PBEsol run on RuAl₂ (space group #139) finished: min. optical phonon freq. at Γ (imag. as negative) = 252.5 1/cm